We ran PET-MAD-S 1.6 (machine-learned potential) on the (11-20) surface of HgZnS2 [P3m1] (3.9 Å film) and found that its surface energy per unit area is 0.26 J m⁻².

When a (100)-oriented monoclinic Sc5InN6 surface [C2/m, no. 12] (d_slab = 9.5 Å) is calculated with PET-MAD-S 1.6 (machine-learned potential), the surface energy per unit area is 2.89 J m⁻².

We ran PET-MAD-S 1.6 (machine-learned potential) on the (010) surface of Ge2STe [Cm] (17.9 Å film) and found that its surface energy per unit area is 0.33 J m⁻².

When a (11-20)-oriented rhombohedral BeCdSSe surface [R3m, no. 160] (d_slab = 3.9 Å) is calculated with TPSS (remark: doubtful: it includes the strain energy of another functional's geometry), the surface energy per unit area is 0.21 J m⁻².

We ran PET-OMat-S (machine-learned potential) on a (110)-oriented monoclinic TiMo6 surface [C2/m, no. 12] (d_slab = 8.6 Å) and found that its surface energy per unit area is 2.94 J m⁻².

We ran LDA on the (111) surface of K2S [Fm-3m] (4.2 Å film) and found that its surface energy per unit area is 0.24 J m⁻².

When a (100)-oriented D022 titanium trialuminide surface (d_slab = 3.8 Å) is calculated with PBE (remark: doubtful: it includes the strain energy of another functional's geometry), the surface energy per unit area is 1.76 J m⁻².

We ran PBE on the (110) surface of CsCl-type RuSi [Pm-3m] (10.4 Å film) and found that its surface energy per unit area is 1.63 J m⁻².

When a (110)-oriented cubic LiIn surface [Pm-3m, no. 221] (d_slab = 9.4 Å) is calculated with optB86b-vdW (remark: doubtful: it includes the strain energy of another functional's geometry), the surface energy per unit area is 0.56 J m⁻².

When a (100)-oriented orthorhombic ordered AlSe0.5S0.5 surface [Pmn21, no. 31] (d_slab = 7.5 Å) is calculated with PET-MAD-S 1.6+D3(BJ) (machine-learned potential), the surface energy per unit area is 0.77 J m⁻².

When a (101)-oriented tetragonal SrNi2As2 surface [I4/mmm, no. 139] (d_slab = 7.6 Å) is calculated with PET-OMat-S (machine-learned potential), the surface energy per unit area is 0.60 J m⁻².

We ran PBE on a (110)-oriented tetragonal Mn2NiAu surface [P4/mmm, no. 123] (d_slab = 8.3 Å) and found that its surface energy per unit area is 1.30 J m⁻².

We ran r²SCAN on a (100)-oriented MnP-type palladium monogermanide surface (d_slab = 11.4 Å) (remark: doubtful: it includes the strain energy of another functional's geometry) and found that its surface energy per unit area is 1.44 J m⁻².

We ran PET-OMat-S (machine-learned potential) on a (100)-oriented orthorhombic Ag3Al surface [Pmmn, no. 59] (d_slab = 9.2 Å) and found that its surface energy per unit area is 0.81 J m⁻².

We ran SevenNet-0 (machine-learned potential) on the (100) surface of Hf3ZrTi2N6 [C2/m] (9.4 Å film) and found that its surface energy per unit area is 2.40 J m⁻².

When a (010)-oriented orthorhombic WTiO4 surface [Cmmm, no. 65] (d_slab = 10.4 Å) is calculated with vdW-DF-C09, the surface energy per unit area is 1.29 J m⁻².

We ran PET-OMat-S (machine-learned potential) on a (001)-oriented monoclinic RuPtGeSi surface [P21, no. 4] (d_slab = 14.8 Å) and found that its surface energy per unit area is 1.34 J m⁻².

We ran PBEsol on a (10-10)-oriented trigonal ZrTa2C3 surface [P-3m1, no. 164] (d_slab = 8.3 Å) and found that its surface energy per unit area is 3.96 J m⁻².

We ran PBEsol on the (110) surface of TiRhCoAl [P4mm] (6.4 Å film) and found that its surface energy per unit area is 1.95 J m⁻².

When a (110)-oriented cubic FeIrAl2 surface [Fm-3m, no. 225] (d_slab = 6.2 Å) is calculated with PET-OMat-S (machine-learned potential), the surface energy per unit area is 1.90 J m⁻².

We ran r2SCAN+D3(BJ) on a (110)-oriented chalcopyrite BeSnP2 surface (d_slab = 9.5 Å) and found that its surface energy per unit area is 1.18 J m⁻².

When a (110)-oriented orthorhombic TiSiGe surface [F222, no. 22] (d_slab = 6.4 Å) is calculated with r²SCAN (remark: doubtful: it includes the strain energy of another functional's geometry), the surface energy per unit area is 1.54 J m⁻².

When the (001) surface of ZrB12 [Fm-3m] (7.4 Å film) is calculated with PBE (remark: doubtful: it includes the strain energy of another functional's geometry), the surface energy per unit area is 3.83 J m⁻².

We ran PBE+D3(BJ) on the (010) surface of InGa2Al2As5 [Cm] (4.1 Å film) (remark: doubtful: it includes the strain energy of another functional's geometry) and found that its surface energy per unit area is 0.68 J m⁻².

We ran PBE on the (10-10) face of hexagonal rubidium graphite (RbC8) [P6/mmm, no. 191] (d_slab = 17.2 Å) and found that its surface energy per unit area is 2.32 J m⁻².

When a (001)-oriented rocksalt lead telluride surface (d_slab = 19.3 Å) is calculated with PBEsol, the surface energy per unit area is 0.23 J m⁻².

We ran SevenNet-l3i5 (machine-learned potential) on a (010)-oriented monoclinic InSn surface [C2/m, no. 12] (d_slab = 9.9 Å) and found that its surface energy per unit area is 0.23 J m⁻².

We ran MACE-MPA-0 (machine-learned potential) on a (111)-oriented antifluorite sodium sulfide surface [Fm-3m, no. 225] (d_slab = 11.3 Å) and found that its surface energy per unit area is 0.31 J m⁻².

We ran PET-MAD-S 1.6 (machine-learned potential) on a (101)-oriented tetragonal Th2Ag surface [I4/mcm, no. 140] (d_slab = 6.8 Å) and found that its surface energy per unit area is 1.29 J m⁻².

We ran SevenNet-l3i5 (machine-learned potential) on the (0001) surface of Ni3Sn [P63/mmc] (4.3 Å film) and found that its surface energy per unit area is 1.21 J m⁻².

We ran AM05 on the (100) surface of CuNbO3 [C2/m] (7.6 Å film) and found that its surface energy per unit area is 0.46 J m⁻².

We ran PBE on a (100)-oriented monoclinic ordered NiGe0.5Si0.5 surface [P21, no. 4] (d_slab = 18.2 Å) (remark: doubtful: it includes the strain energy of another functional's geometry) and found that its surface energy per unit area is 0.36 J m⁻².